Computed values

Q: What does rev-vdW-DF2 give for trigonal V₄ZrS₁₀ [#164] (-2% (0001) biaxial strain)?
A: The density of states within about 0.4 eV of the Fermi level is 0.575 states/eV per atom, the spin polarisation near the Fermi level is 4.80 %, the largest spin moment on one atom is 0.462 μB, the energy relative to the unstrained cell is 6.465 meV/atom and the mean in-plane stress, positive in tension is -2.980 GPa.

Q: What does BEEF-vdW give for hexagonal FeNiP [#189] (fixed FeNiAs cell)?
A: The density of states within about 0.2 eV of the Fermi level is 0.993 states/eV per atom, the spin polarisation near the Fermi level is -39.27 % and the largest spin moment on one atom is 2.441 μB.

Task: estimate the HSE12 result for trigonal Pd₂AuAgSn₄ [#164].
Answer: density of states within about 0.2 eV of the Fermi level 0.276 states/eV per atom

Task: estimate the DFT (PBEsol) result for monoclinic NbWAl₆ [#12].
Answer: density of states within about 0.2 eV of the Fermi level 0.431 states/eV per atom

Q: What does HSE06 hybrid DFT give for hexagonal Lu₃CuGeS₇ [#173] (7.5 GPa)?
A: The lattice constant a is 9.476 Å, the lattice constant c is 5.553 Å, the density is 6.811 g/cm³, the mean distance to the nearest neighbour is 2.306 Å, the shortest distance from S to its first shell of neighbours is 2.146 Å and the longest distance from S to its first shell of neighbours is 2.212 Å.

Task: estimate the r2SCAN meta-GGA result for rhombohedral ZnAl₂SnO₆ [#146].
Answer: onset of strong absorption (10 per μm) 4.725 eV, reflectance at 589 nm 9.962 %, refractive index at 589 nm 1.922, extinction coefficient at 589 nm 0.000, refractive index at 193 nm 2.021 and extinction coefficient at 193 nm 0.317

Task: estimate the WC result for orthorhombic RuPdNi₂B₂ [#42] (remark: doubtful: the average over energy may be far from the value at the Fermi level itself, and can even change the other way).
Answer: density of states within about 0.2 eV of the Fermi level 0.522 states/eV per atom

Q: What does rVV10 give for Ti5NbIr6 [Immm] (on the lattice of Ti5NbCo6)?
A: The density of states within about 0.4 eV of the Fermi level is 0.540 states/eV per atom.